Simulation summary

Compound; System; Method; Remark; Normalised weight w_O at the valence band edge; Ti contribution to the conduction band minimum
TiO₂ in the rutile structure; (111) film, +1% epitaxial strain, C2/c structure; r²SCAN+rVV10; "not checked against measurements; its symmetry isn't settled"; 0.96; 0.97
Ba-alloyed RP Sr₃Ti₂O₇ (2 Sr → Ba per 2 f.u.); stress-free I4/mmm cell, most stable atomic arrangement found; r²SCAN+rVV10; not checked against measurements; 0.97; 0.95